Computed values

LiNi3O4 (space group No. 12); Boltzmann equation in r²SCAN+U (remark: without scattering by spins); ratio of maximum to minimum directional lattice thermal conductivity at 300 K from the Boltzmann transport equation with r2SCAN+U 1.29; smallest principal value of the lattice thermal conductivity tensor at 300 K from the Boltzmann transport equation with r²SCAN+U 9.32 W m-1 K-1; average lattice thermal conductivity at 300 K from the Boltzmann transport equation with r2SCAN+U 10.76 W m-1 K-1
BiNiO4 (space group No. 109); Boltzmann equation in r²SCAN+U (remark: without scattering by spins); ratio of maximum to minimum directional lattice thermal conductivity at 300 K from the Boltzmann transport equation with r2SCAN+U 1.56; smallest principal value of the lattice thermal conductivity tensor at 300 K from the Boltzmann transport equation with r²SCAN+U 6.53 W m-1 K-1; mean phonon thermal conductivity κ_ph at 300 K calculated using r2SCAN with a Hubbard U correction 7.70 W m-1 K-1
Fe2WO6 (space group No. 136); Boltzmann equation in r²SCAN+U (remark: without scattering by spins); ratio of maximum to minimum directional lattice thermal conductivity at 300 K from the Boltzmann transport equation with r2SCAN+U 1.12; smallest principal value of the lattice thermal conductivity tensor at 300 K from the Boltzmann transport equation with r²SCAN+U 6.84 W m-1 K-1; average lattice thermal conductivity at 300 K from the Boltzmann transport equation with r2SCAN+U 7.38 W m-1 K-1; κ_l,avg at T = 300 K and grain size d = 50 nm from r²SCAN+U 4.3 W m-1 K-1
MgMo2O5 (space group Cmcm); Boltzmann equation in r²SCAN+U (remark: without scattering by spins); ratio of maximum to minimum directional lattice thermal conductivity at 300 K from the Boltzmann transport equation with r2SCAN+U 1.27; smallest principal value of the lattice thermal conductivity tensor at 300 K from the Boltzmann transport equation with r²SCAN+U 6.06 W m-1 K-1; mean phonon thermal conductivity κ_ph at 300 K calculated using r2SCAN with a Hubbard U correction 6.84 W m-1 K-1
Ni4TiGeO8 (space group F-43m); Boltzmann equation in r²SCAN+U (remark: without scattering by spins); ratio of maximum to minimum directional lattice thermal conductivity at 300 K from the Boltzmann transport equation with r2SCAN+U 1.00; smallest principal value of the lattice thermal conductivity tensor at 300 K from the Boltzmann transport equation with r²SCAN+U 26.46 W m-1 K-1; average lattice thermal conductivity at 300 K from the Boltzmann transport equation with r2SCAN+U 26.46 W m-1 K-1; κ_l,avg at T = 300 K and grain size d = 20 nm from r²SCAN+U 6.18 W m-1 K-1
AlMoO3 (space group No. 11); Boltzmann equation in r²SCAN+U (remark: without scattering by spins); ratio of maximum to minimum directional lattice thermal conductivity at 300 K from the Boltzmann transport equation with r2SCAN+U 2.67; smallest principal value of the lattice thermal conductivity tensor at 300 K from the Boltzmann transport equation with r²SCAN+U 16.61 W m-1 K-1; mean phonon thermal conductivity κ_ph at 300 K calculated using r2SCAN with a Hubbard U correction 29.2 W m-1 K-1
CoAs2O6 (space group No. 162); Boltzmann equation in r²SCAN+U (remark: without scattering by spins); ratio of maximum to minimum directional lattice thermal conductivity at 300 K from the Boltzmann transport equation with r2SCAN+U 1.92; smallest principal value of the lattice thermal conductivity tensor at 300 K from the Boltzmann transport equation with r²SCAN+U 12.42 W m-1 K-1; mean phonon thermal conductivity κ_ph at 300 K calculated using r2SCAN with a Hubbard U correction 20.0 W m-1 K-1
Ca2MnTiO6 (space group No. 14); Boltzmann equation in r²SCAN+U (remark: without scattering by spins); ratio of maximum to minimum directional lattice thermal conductivity at 300 K from the Boltzmann transport equation with r2SCAN+U 1.11; smallest principal value of the lattice thermal conductivity tensor at 300 K from the Boltzmann transport equation with r²SCAN+U 6.77 W m-1 K-1; average lattice thermal conductivity at 300 K from the Boltzmann transport equation with r2SCAN+U 7.06 W m-1 K-1; κ_l,avg at T = 300 K and grain size d = 50 nm from r²SCAN+U 4.5 W m-1 K-1
Li2NiMn3O8 (space group No. 166); Boltzmann equation in r²SCAN+U (remark: without scattering by spins); ratio of maximum to minimum directional lattice thermal conductivity at 300 K from the Boltzmann transport equation with r2SCAN+U 1.41; smallest principal value of the lattice thermal conductivity tensor at 300 K from the Boltzmann transport equation with r²SCAN+U 22.54 W m-1 K-1; average lattice thermal conductivity at 300 K from the Boltzmann transport equation with r2SCAN+U 28.65 W m-1 K-1; κ_l,avg at T = 300 K and grain size d = 50 nm from r²SCAN+U 10.2 W m-1 K-1
MgMo2O4 (space group No. 227); Boltzmann equation in r²SCAN+U (remark: without scattering by spins); ratio of maximum to minimum directional lattice thermal conductivity at 300 K from the Boltzmann transport equation with r2SCAN+U 1.00; smallest principal value of the r2SCAN+U lattice thermal conductivity tensor at 300 K 30.8 W m-1 K-1; average lattice thermal conductivity at 300 K from the Boltzmann transport equation with r2SCAN+U 30.79 W m-1 K-1
SrLaFeSnO6 (space group No. 7); Boltzmann equation in r²SCAN+U (remark: without scattering by spins); ratio of maximum to minimum directional lattice thermal conductivity at 300 K from the Boltzmann transport equation with r2SCAN+U 1.15; smallest principal value of the lattice thermal conductivity tensor at 300 K from the Boltzmann transport equation with r²SCAN+U 3.82 W m-1 K-1; mean phonon thermal conductivity κ_ph at 300 K calculated using r2SCAN with a Hubbard U correction 4.15 W m-1 K-1
Li3Cr2VO6 (space group C2/m); Boltzmann equation in r²SCAN+U (remark: without scattering by spins); ratio of maximum to minimum directional lattice thermal conductivity at 300 K from the Boltzmann transport equation with r2SCAN+U 2.56; smallest principal value of the lattice thermal conductivity tensor at 300 K from the Boltzmann transport equation with r²SCAN+U 6.26 W m-1 K-1; mean phonon thermal conductivity κ_ph at 300 K calculated using r2SCAN with a Hubbard U correction 11.87 W m-1 K-1
lanthanum chromium borate (space group No. 155); Boltzmann equation in r²SCAN+U (remark: without scattering by spins); ratio of maximum to minimum directional lattice thermal conductivity at 300 K from the Boltzmann transport equation with r2SCAN+U 1.10; smallest principal value of the lattice thermal conductivity tensor at 300 K from the Boltzmann transport equation with r²SCAN+U 8.18 W m-1 K-1; mean phonon thermal conductivity κ_ph at 300 K calculated using r2SCAN with a Hubbard U correction 8.70 W m-1 K-1
Ca2Cu(PO4)2 (space group No. 2); Boltzmann equation in r²SCAN+U (remark: without scattering by spins); ratio of maximum to minimum directional lattice thermal conductivity at 300 K from the Boltzmann transport equation with r2SCAN+U 1.53; smallest principal value of the lattice thermal conductivity tensor at 300 K from the Boltzmann transport equation with r²SCAN+U 1.28 W m-1 K-1; mean phonon thermal conductivity κ_ph at 300 K calculated using r2SCAN with a Hubbard U correction 1.60 W m-1 K-1
CeNi(BO3)2 (space group No. 148); Boltzmann equation in r²SCAN+U (remark: without scattering by spins); ratio of maximum to minimum directional lattice thermal conductivity at 300 K from the Boltzmann transport equation with r2SCAN+U 1.07; smallest principal value of the lattice thermal conductivity tensor at 300 K from the Boltzmann transport equation with r²SCAN+U 5.20 W m-1 K-1; average lattice thermal conductivity at 300 K from the Boltzmann transport equation with r2SCAN+U 5.46 W m-1 K-1
Ni2Te3O8 (space group No. 15); Boltzmann equation in r²SCAN+U (remark: without scattering by spins); ratio of maximum to minimum directional lattice thermal conductivity at 300 K from the Boltzmann transport equation with r2SCAN+U 1.28; smallest principal value of the r2SCAN+U lattice thermal conductivity tensor at 300 K 3.34 W m-1 K-1; average lattice thermal conductivity at 300 K from the Boltzmann transport equation with r2SCAN+U 3.68 W m-1 K-1